Calculated properties

formula & case & method & ground-state q$_{Bader}$(N) [e] & defect-induced change in the Bader charge on nitrogen [e] \\
\hline
beta-silicon nitride & Zn replacing Si, charge -2, atom: N with 2 Si at 1.65 Å and 1 Zn at 1.93 Å, 1.9 Å from the defect & r2SCAN & -2.19 & 0.14 \\